[hybrid DFT (HSE06)] Ca2Ag3Cl8 (space group C2/m): maximum magnitude of the atomic-sphere moment μ(Ag) = 0.21 μ_B, maximum magnitude of the atomic-sphere moment μ(Cl) = 0.14 μ_B
[DFT (r2SCAN)] Mo5C2 (space group C2/c): reflectance at a wavelength of 450 nm = 56 %, reflectance at a wavelength of 550 nm = 56 %, reflectance at a wavelength of 633 nm = 58 %, reflectance at a wavelength of 650 nm = 58 %
[DFT (r2SCAN)] Fe8Si (space group I4/mmm): width of the hyperbolic frequency range = 0.00 eV, absorptive part ε_2 of the interband dielectric function averaged from 800 to 2500 nm = 39
[r2SCAN+rVV10] Bi3As (space group Pmm2): DOS(E_F) (with SOC) = 0.07 per eV per atom